DFT results

[r2SCAN] Sc3Ni3Al (Cmcm), (113) surface, no spin: surface energy = 1.66 J m⁻²
[r2SCAN+U] Co2As2O5 (P-1) (remark: the magnetic order is undecided): net spin moment = 0.33 μB per atom
[r2SCAN] Ba2Ta5O9 (P4/mmm): bulk modulus B = 208 GPa
[HISS] LiTcO4·3H2O (P6_3mc): computed HISS band gap = 5.66 eV, computed HISS minimum direct gap minus fundamental gap = 0.03 eV
[r2SCAN] Li-Rh-Sn compound Li3Rh2Sn3 (Pn-3m): volumetric mass density = 7.40 g/cc, decomposition energy (negative if stable) = 14 meV atom⁻¹, density of states at the Fermi energy = 0.32 per eV per atom
[r2SCAN] TiOF2 (P4/mmm): formation enthalpy = -3.46 eV atom⁻¹
[r2SCAN] Ca4N2BrF (R-3m): average volume per atom = 17.8 Å³ per atom
[r2SCAN] Ag4TeS5 (I4/m): net spin moment = 0.00 μB per atom
[r2SCAN] CsCu4S3 (cesium copper sulfide) (P4/mmm), (1 0 2) surface: WF = 4.23 eV
[r2SCAN] Y4Co4Ga (C2/m): formation enthalpy = -0.22 eV atom⁻¹
[r2SCAN+rVV10] Rb2AgVS4 (rubidium silver vanadium sulfide) (Fddd): formation enthalpy = -1.12 eV atom⁻¹
[AFQMC on the volume (with the RPA's size correction)] SrCa(O2)2 (C2/m): AFQMC atomic volume = 12.93 Å³ per atom, auxiliary-field quantum Monte Carlo correction to the volume = -0.2 %, bulk modulus K calculated with AFQMC = 82.8 GPa